Calculated properties

DFT-HSE06 predicts that an aluminum–aluminum defect pair (Al_Hf–Al_Hf) in HfZrO₄ (space group Pc, No. 7) (polar orthorhombic phase, Hf and Zr in alternate (001) planes, charge -1, spin 1/2, about C1 symmetry, nucleus: O with 1 Al at 1.86 Å and 1 Zr at 2.22 Å, with the most spin) (remark: this charge is never the stable one) has a ¹⁷O A-tensor eigenvalue of smallest magnitude of 65.7 MHz, a ¹⁷O principal hyperfine coupling constant (middle by magnitude) of 66.3 MHz, a ¹⁷O principal hyperfine coupling constant (largest in magnitude) of -274 MHz and a core-polarization contribution to the ¹⁷O isotropic hyperfine coupling constant of 97.4 MHz. DFT-HSE06 predicts that Al on Hf's site next to interstitial H in HfO2 (space group Pca21) (charge -1, spin 1/2, about C1 symmetry, nucleus: O with 1 H at 0.98 Å, 1 Al at 1.95 Å and 2 Hf at 2.37 to 2.40 Å, 2.37 Å from the atom with the most spin) (remark: this charge is never the stable one; the electron may be partly the host's own) has a ¹⁷O A-tensor eigenvalue of smallest magnitude of -37.2 MHz, a ¹⁷O principal hyperfine coupling constant (middle by magnitude) of -37.5 MHz, a ¹⁷O principal hyperfine coupling constant (largest in magnitude) of -40.6 MHz and a core-polarization contribution to the ¹⁷O isotropic hyperfine coupling constant of -0.30 MHz.